- alpha-As2Se3, lithium replacing arsenic (Li_As), 4e site, 3 × Se at avg. 2.42 Å, all Δμ = 0 vs. the pure elements: r2SCAN+rVV10 with HSE06 band edges (remark: not checked against measurements) defect formation energy with E_F halfway between the VBM and CBM -0.72 eV, equilibrium charge state for a mid-gap Fermi level 0.00 e
- cubic ordered AlSb0.125As0.875 (space group F-43m, cubic), manganese interstitial (Mn_i), chemically ordered alloy, elemental reservoirs (Δμ_i = 0 for all species): r2SCAN with HSE06 band edges (remark: a lower state may be missing; not checked against measurements) defect formation energy with E_F halfway between the VBM and CBM 1.27 eV, equilibrium charge state for a mid-gap Fermi level 2 e
- rhombohedral Bi2Se3 (space group R-3m), interstitial Cl, with the pure elements as reservoirs: r2SCAN+rVV10 with HSE06 band edges (remark: a lower state may be missing; the guest may have taken a host atom's site; not converged with the cell's size; not checked against measurements) defect formation energy with E_F halfway between the VBM and CBM 0.38 eV, equilibrium charge state for a mid-gap Fermi level -1 e
- Al2MgO4 spinel (space group Fd-3m, cubic), manganese replacing magnesium (Mn_Mg), chemical potentials referenced to the elemental phases: HSE06 (remark: a hybrid suits this metal reservoir poorly; not checked against measurements) defect formation energy with E_F halfway between the VBM and CBM 1.36 eV, equilibrium charge state for a mid-gap Fermi level 0.00 e, E_form at the VBM (q = +3) -1.99 eV, E_form at the VBM (q = +2) -1.60 eV, E_form at the VBM (q = +1) -0.68 eV, E_form at the VBM (q = 0) 1.36 eV